| Crystal | Space group | Theory | Remark | Average distance from the Mn site to its first coordination shell [Å] |
|---|---|---|---|---|
| Mn2W | C2/m | DFT-PBEsol | - | 2.678 |
| MoMn5 | C2/m | DFT-r2SCAN | doubtful | 2.739 |